DFT results

Within DD-RSH-CAM, Ni_{i} in ordered Ga0.125Al0.875N (Cm) (an ordered alloy) (remark: a lower state may be missing; a charge may not be stable; this method missed its lab check) is found to have a lowest stable defect charge state of -2 e.
The band of the wag of NH2 bonded to N (mixed with the N-N stretch of NH2 bonded to N; one mode per cell) at the reacting site after the step N-MoF5* + N2H4 → N-MoF4(NHNH2)* + HF (earlier: MoF6 binds at N-H and loses F as HF; one surface proton had also moved) on β-Si3N4(0001) covered with NH2 (6.0 nm⁻²) and NH (6.0 nm⁻²) (1.5 nm² cell) was studied in DFT (PBEsol) (remark: such values missed their lab check in r2SCAN+rVV10; the product may have lower forms), where its ω_harm equals 843 cm-1.